## rhombohedral Ga₂TeS [R3m], at 4 GPa
HSE06+D3(BJ) results
calculated bandgap energy: 1.17 eV

## cubic MgMo₂O₄ [Fd-3m], at 12 GPa
r²SCAN results
remark: without LO-TO splitting
top zone-centre optical mode: 808 1/cm

## NbMoCN [P-6m2]
GGA-PBEsol results
E_f: -0.52 eV/atom

## cubic Cr₃PtN [Pm-3m]
revTPSS results
remark: not the ground state; doubtful
calculated bandgap energy: 0.00 eV

## rhombohedral Nb₂W₅ [R-3m], -0.5% biaxial strain in the (0001) plane
r2SCAN+SOC results
mean atomic volume: 16.3 Å³ per atom

## tetragonal MgZn₂WN₄ [I-42m]
r²SCAN results
remark: doubtful
harmonic average of the effective mass of holes over crystal directions: 0.877 m₀

## rhombohedral Na₂ScO₆I [R-3]
SOGGA results
frequency of the lowest Γ-point optical mode (negative values denote imaginary frequencies): 70.88 1/cm
⟨ε∞⟩: 4.000
n_avg (long-wavelength limit, mean over directions): 2.000
extraordinary minus ordinary refractive index: 0.016

## tetragonal AgLaPt [P4/nmm], on the lattice of MgLaPt
GGA-PBEsol results
ρ(300 K): 17.6 μΩ cm

## tetragonal LaYInGa [P4mm]
r²SCAN results
in-plane ρ0 × λ (⊥ c): 18.49 10⁻¹⁶ Ω m²
c-axis resistivity scaling figure of merit (ρ0λ): 24.82 10⁻¹⁶ Ω m²

## tetragonal Cd₂SeTe [P4/nmm]
MS-PBEl results
calculated bandgap energy: 0.00 eV

## monoclinic GaAl₃N₃As [Cm], at 8 GPa
SevenNet-0 (machine-learned potential) results
mean atomic volume: 12.9 Å³ per atom

## rhombohedral Cs₃AsS₃ [R3m]
r²SCAN results
mean atomic volume: 35.7 Å³ per atom